{"formula": "gas-phase oxidative addition of CH3OH to RhCl(CO) to form RhH(CH3O)Cl(CO)", "xc": "CCSD(T)//ωB97X-D3(BJ)", "remark": "the same calculation in ωB97M-V missed its lab check on transition metals' reaction enthalpies", "enthalpy change from reactants to products at 298 K [kJ/mol]": -36.9}
{"formula": "cyclo[CCHCHCHCHCH](ads) → CHCHCHCHCCH(ads) on Mo(111)", "xc": "harmonic transition-state theory on rev-vdW-DF2", "remark": "this method missed its lab check on barriers", "log10 of the forward rate coefficient in s⁻¹ at 200 °C": 7.7, "log10 of the forward rate coefficient in s⁻¹ at 300 °C": 8.7, "log10 of the forward rate coefficient in s⁻¹ at 400 °C": 9.4, "log₁₀ of the backward rate constant kb (s⁻¹) at 300 °C": 4.2}
{"formula": "β-Si3N4(0001) surface terminated with 6.0 NH2 and 6.0 NH per nm²", "case": "band of the rock of CH3 bonded to N (the 3rd highest in wavenumber of 4 such; 4 modes per cell) at the reacting site after the step N-H* + HfCp(NMe2)3 → N-Hf(C5H5)(NMe2)2* + HNMe2, 1.5 nm² cell", "xc": "rev-vdW-DF2", "remark": "not checked against measurements; the product may have lower forms", "infrared intensity per cell for polarization perpendicular to the surface [km/mol]": 1.4}
{"formula": "2H-MoSe2 (P63/mmc) with Ta on 2% of the Mo sites (3.2×10²⁰ cm⁻³)", "case": "bulk layered crystal, periodic array of neutral dopants, at the undoped r2SCAN+rVV10 lattice", "xc": "r²SCAN+rVV10", "remark": "not checked against measurements", "mean linear eigenstrain of the cell [%]": -0.024, "c-axis lattice strain upon cell relaxation [%]": -0.402, "strain normal to the c axis if the cell were allowed to relax [%]": 0.165, "lattice strain Δa/a0 normalised by the number of dopant atoms per unit volume [Å3]": -0.74, "calculated change in Eg due only to the lattice strain from the dopants [eV]": -0.023}
{"formula": "a-Al2O3 slab with 7.2 surface OH per nm²", "case": "reaction O-H* + Ru(EtCp)2 → O-Ru(EtCp)* + EtCpH (Ru(EtCp)2 = bis(ethylcyclopentadienyl)ruthenium) at a full inhibitor layer of ethanol (bound by EtOH + OH* → C2H5O* + H2O; 5.4 per nm²), 1.11 nm² cell, gas at 10 Pa", "xc": "transition-state theory on rev-vdW-DF2//r²SCAN+rVV10", "remark": "not checked against measurements; a higher saddle may lie on the way; from a constrained structure, not a true saddle; one patch of a glass that a learned potential made; the slab has a lower form; with estimated vibrations", "log10 of the net turnover frequency in s⁻¹ at 150 °C, neglecting competing reactions": -49.1, "log10 of the net turnover frequency in s⁻¹ at 250 °C, neglecting competing reactions": -40.2, "log10 of the net turnover frequency in s⁻¹ at 350 °C, neglecting competing reactions": -34.1}
{"formula": "amorphous form of Ga2O3", "case": "O atom (bonded to 3 Ga; 3.59 Å from the defect) at an O vacancy holding two H (charge 0; as two H on metals; the missing O was bonded to 3 Ga; nearest metals Ga at 1.8 Å, Ga at 1.8 Å, Ga at 2.5 Å, Ga at 3.1 Å and Ga at 3.5 Å)", "xc": "LAK on r²SCAN geometries", "remark": "such values missed their lab check; a learned potential made the glass", "¹⁷O quadrupolar coupling constant C_Q [MHz]": 4.61}
{"formula": "ligand redistribution WOCl4(g) + SiH2Cl2(g) → WH(O)Cl3(g) + SiHCl3(g)", "xc": "ωB97X-D3(BJ)", "length of the reacting W–Cl bond in the first reactant [Å]": 2.28, "Mayer bond order (MBO) of the reactive W–Cl bond in the first reactant": 1.10, "first reactant's Hirshfeld charge on tungsten [e]": 0.69, "bond distance d(Si–H) (reactant 2, reacting bond) [Å]": 1.47, "Mayer bond order in reactant 2 of the Si–H bond involved in the reaction": 0.94, "q_Hirshfeld(Si) in reactant 2 [e]": 0.35}
{"formula": "gaseous Zr(NH2)2(NMe2)⁻", "case": "singlet, anion of: diamido(dimethylamido)zirconium", "xc": "PBE0-D3(BJ)//ωB97X-D3(BJ)", "ΔE_elec(triplet − singlet) [eV]": 0.44}
{"formula": "amorphous mixed oxide of indium, gallium and zinc in the atomic proportions 2:2:1", "case": "Ga atom (bonded to 5 O; 2.67 Å from the defect) at interstitial H (charge -1; as a hydroxyl; nearest metals Ga at 2.7 Å, Zn at 2.7 Å, In at 2.9 Å, In at 2.9 Å and In at 3.1 Å)", "xc": "r²SCAN", "remark": "such values missed their lab check; a learned potential made the glass; metals trap two of the electrons, and in HSE06 such forms are almost never as stable as charge +1", "⁷¹Ga quadrupole coupling C_Q (eQV_zz/h) [MHz]": 14.2, "electric-field-gradient (EFG) asymmetry η": 0.60}
{"formula": "diamond cubic Si", "sg": "Fd-3m", "case": "interstitial C next to interstitial H, charge 0, C1 symmetry, local vibrational mode: the 2nd highest of 7, a bend or wag of H across its bond to C", "xc": "r²SCAN", "vibrational frequency in the harmonic approximation [1/cm]": 1082, "harmonic frequency calculated in the 64-atom host supercell with one k-point [1/cm]": 1096, "harmonic frequency with ¹³C substituted for ¹²C at the defect C atom [1/cm]": 1079}
{"formula": "SiO2/4H-SiC (polar faces, model 4)", "case": "C atom (bonded to 1 C at 1.53 Å and 3 Si at 1.92 to 2.03 Å; 0.8 Å from the defect's centre; 1.3 Å into the 4H-SiC from the interface at the Si face (0001) of 4H-SiC) at a regular C-C bond (charge +2; 1.2 Å into the 4H-SiC from the interface at the Si face (0001) of 4H-SiC) in a stack", "xc": "r²SCAN ΔSCF on HSE06 geometries", "remark": "atoms' shifts narrowly missed their lab check; one small model of the interface; a bond of the stack has broken; a final state kept from drawing electrons into an empty level", "C 1s BE shift vs. the same atom without the defect [eV]": 1.51}
{"formula": "amorphous InGaZnO4 of low density (5.24 g/cm³)", "case": "Ga atom (bonded to 5 O; 3.64 Å from the defect) at interstitial H (charge -1; as H on metal; nearest metals Ga at 1.5 Å, Zn at 2.7 Å, Ga at 2.8 Å, Ga at 3.0 Å and In at 3.0 Å)", "xc": "r²SCAN", "remark": "such values missed their lab check; a learned potential made the glass; usually not the lowest form at this charge", "⁷¹Ga quadrupole coupling C_Q (eQV_zz/h) [MHz]": -23.1, "electric-field-gradient (EFG) asymmetry η": 0.42}
{"formula": "ligand redistribution Rh(CH2CHCH2)(CO)2(g) + SiH2Cl2(g) → RhCl(CO)2(g) + SiH2ClCH2CHCH2(g)", "xc": "ωB97X-D3(BJ)", "newly formed Rh–Cl bond distance in product 1 [Å]": 2.24, "Rh-Cl Mayer BO (bond formed, product 1)": 0.84, "q_Hirshfeld(Rh) in product 1 [e]": 0.27, "length of the newly formed Si–C bond in the second product [Å]": 1.87, "Si–C Mayer bond order in the second product (new bond)": 1.05, "q(Si) (Hirshfeld, second product) [e]": 0.34}
{"formula": "substitutional Ru at the Mo site 3.1 Å below the Si-terminated (112) surface of tetragonal MoSi2", "xc": "rev-vdW-DF2", "height of Ru relative to the top atomic plane of the clean surface [Å]": -3.14, "off-centre displacement of the ruthenium atom [Å]": 0.07, "nearest-neighbor Ru–Si distance [Å]": 2.55, "Bader charge of the ruthenium atom [e]": -0.69, "max. host atom displacement [Å]": 0.21}
{"formula": "threefold-coordinated N with a dangling bond (bonded to two Si and one Ga) near Si3N4/GaN interfaces on polar GaN faces", "case": "1.1 Å into the amorphous Si3N4 from interface 1, the Ga face, (0001), of GaN against Si3N4, total charge 0, reaction: N-H → bare N + H on a nearby anion", "xc": "HSE06", "remark": "one path at one site in one model; not checked against measurements", "forward activation energy [eV]": 2.35, "reverse activation energy [eV]": 2.14, "reaction energy [eV]": 0.21}
{"formula": "gaseous Mg(NH2)2⁺", "case": "doublet, cation of: diamidomagnesium", "xc": "ωB97X-D3(BJ)", "E_ZPE [eV]": 1.302, "lowest harmonic wavenumber ν̃_min [1/cm]": 71, "maximum harmonic vibrational wavenumber [1/cm]": 3669}
{"formula": "α-quartz SiO2", "sg": "P3221", "case": "Mg on Si's site, net spin 1 μB at charge +1 and 0 μB at charge 0", "xc": "r²SCAN", "remark": "it has rearranged away from the named sites; the same atoms are lower as another defect; the spin is unsure; from an extrapolated curve; such values missed their lab check", "Franck–Condon energy EFC in final charge state +1, from the ground-state geometry of initial charge state 0 [eV]": 0.75, "electron–phonon coupling strength (Huang–Rhys factor) in charge state +1, from the geometry of charge state 0": 18}
{"formula": "gaseous BiCl2(NHMe)", "xc": "PBE0-D3(BJ)", "minimum Bi-Cl distance from the central atom to a ligand [Å]": 2.437, "longest Bi–Cl distance from central atom to ligand [Å]": 2.465, "Bi-L bond length (L bound through N) [Å]": 2.098, "IAO net atomic charge on the central bismuth atom [e]": 1.15, "Bader partial charge on the Bi centre [e]": 1.54}
{"formula": "tetragonal (P42/nmc) ZrO2 with La on 3.12% of the cation sites, Gd on 3.12% of the cation sites and compensating vacancies on 1.56% of the O sites", "case": "stress-free, one quasi-random Zr30LaGdO63 cell", "xc": "r²SCAN+rVV10", "Z*(La), mean [e]": 4.24, "Z*(Zr), mean [e]": 5.43, "Z*(Gd), mean [e]": 4.08, "Z*(O), mean [e]": -2.72}
{"formula": "isolated neutral Ne–Ni atom pair", "case": "lowest electronic state found, relative to the separate atoms", "xc": "scalar-relativistic CCSD(T)", "remark": "not checked against measurements", "interaction energy at a separation of 1 Å [eV]": 40.99, "interaction energy at a separation of 1.1 Å [eV]": 24.43, "interaction energy at a separation of 1.2 Å [eV]": 14.50, "interaction energy at a separation of 1.3 Å [eV]": 8.669, "interaction energy at a separation of 1.4 Å [eV]": 5.327, "interaction energy at a separation of 1.5 Å [eV]": 3.361}
{"formula": "the gas-phase reaction WOBr4 + H2 → W(O)HBr3 + HBr", "xc": "transition-state theory on ωB97M(2)//PBE0-D3(BJ)", "remark": "not checked against measurements", "lg(k′/s⁻¹) at 200 °C and 100 Pa coreactant partial pressure, pseudo-first-order": -8.2, "lg(k′/s⁻¹) at 300 °C and 100 Pa coreactant partial pressure, pseudo-first-order": -6.1, "lg(k′/s⁻¹) at 400 °C and 100 Pa coreactant partial pressure, pseudo-first-order": -4.6}
{"formula": "gaseous SbOBr", "case": "name: bromooxoantimony", "xc": "ωB97M-V//ωB97X-D3(BJ)", "O(2p) character of the hole left by vertical ionisation [%]": 73, "Br(4p) character of the hole left by vertical ionisation [%]": 16, "Sb(5s) character of the hole left by vertical ionisation [%]": 5, "RMS radius of the orbital vacated by vertical ionization [Å]": 1.7}
{"formula": "InGaZnO4:Nb (R3m, 11.1% substitution on the Zn site, [Nb] = 1.4×10²¹ cm⁻³)", "case": "crystal with Ga and Zn in separate layers, periodic array of neutral dopants, at the undoped r2SCAN lattice, no spin-orbit coupling", "xc": "TASK on r²SCAN geometries", "remark": "not checked against measurements", "mean energy of the lowest majority-spin Nb d level in the conduction band (above the valence band edge) [eV]": 3.71, "bottom of the lowest majority-spin Nb d level in the conduction band (above the valence band edge) [eV]": 3.60, "top of the lowest majority-spin Nb d level in the conduction band (above the valence band edge) [eV]": 3.77, "lowest majority-spin Nb d-level occupancy in the CB [%]": 100, "share on Nb of the lowest majority-spin Nb d level in the conduction band [%]": 73}
{"formula": "a Si dangling bond (backed by three O) with added H near the interface of SiO2 on Si(001)", "case": "3.1 Å into the amorphous SiO2 from interface 1", "xc": "r²SCAN", "remark": "one site in one model; a lower structure may be missing; the same calculation in HSE06 missed its lab check", "passivation energy relative to H2 molecules (negative if exothermic) with the Fermi level at Si midgap [eV]": -1.96}
{"formula": "indium zinc oxide (amorphous, 1 In per 3 Zn)", "case": "O atom (bonded to 2 In and 2 Zn; 2.79 Å from the defect) at an O vacancy holding two H (charge +2; as one H on metal and a hydroxyl; the missing O was bonded to 2 In and 2 Zn; nearest metals Zn at 1.8 Å, Zn at 2.3 Å, In at 2.5 Å, In at 2.6 Å and Zn at 2.8 Å)", "xc": "r²SCAN", "remark": "such values missed their lab check; a learned potential made the glass", "¹⁷O quadrupolar coupling constant C_Q [MHz]": -1.47, "electric-field-gradient (EFG) asymmetry η": 0.73}
{"formula": "Ru(EtCp)2 adsorbed on bare rutile TiO2(110)", "case": "coverage 0.87 per nm², intact", "xc": "RPBE-D3//r²SCAN+rVV10", "remark": "not checked against measurements; depends on the slab's thickness", "adsorption energy, negative when adsorption is favourable [eV]": -1.15}
{"formula": "gas-phase reaction CH3CH(OH)CH2NCH2 → CH3CH(CH2)OH + CH2N", "xc": "rev-vdW-DF2//PBE0-D3(BJ)", "remark": "not checked against measurements", "molar enthalpy of reaction at 298 K [kJ/mol]": 314.3}
{"formula": "TiAl", "sg": "No. 123", "case": "slip by 1/2[1-10] on the (111) plane, under 3% tensile strain along the plane's normal, counting the work against that constant stress", "xc": "RPBE on r²SCAN geometries", "remark": "not checked against measurements", "γus (normal relaxation only) [mJ/m²]": 649}
{"formula": "gas-phase reaction TaF4(OSiMe3) → TaF4 + OSiMe3", "xc": "a collision-limit estimate on r²SCAN-D4//PBE0-D3(BJ)", "remark": "not checked against measurements", "log10 of an upper bound on the high-pressure rate constant in s⁻¹ at 200 °C": -37.4, "log10 of an upper bound on the high-pressure rate constant in s⁻¹ at 300 °C": -27.5, "log10 of an upper bound on the high-pressure rate constant in s⁻¹ at 400 °C": -20.6}
{"formula": "reaction MnBr(CO)3(g) + e⁻ → Mn(CO)3⁺(g) + Br⁻(g) + e⁻", "xc": "PBE0-D3(BJ)//ωB97X-D3(BJ)", "remark": "not checked against measurements", "thermodynamic threshold energy at 0 K [eV]": 6.78}
{"formula": "isolated neutral Zr–Sb atom pair", "case": "lowest electronic state found, relative to the separate atoms", "xc": "scalar-relativistic Hartree-Fock", "remark": "not checked against measurements", "interaction energy at a separation of 0.35 Å [eV]": 8144.1, "interaction energy at a separation of 0.4 Å [eV]": 5591.4, "interaction energy at a separation of 0.45 Å [eV]": 3990.9, "interaction energy at a separation of 0.5 Å [eV]": 2954.7, "interaction energy at a separation of 0.6 Å [eV]": 1716.4, "interaction energy at a separation of 0.7 Å [eV]": 1017.7}
{"formula": "the gas-phase dissociative ionization e⁻ + AlMe2(SiH3) → AlMe2 + SiH3⁺ + 2 e⁻", "xc": "CCSD(T)//ωB97X-D3(BJ)", "remark": "not checked against measurements", "thermodynamic threshold energy at 0 K [eV]": 11.13}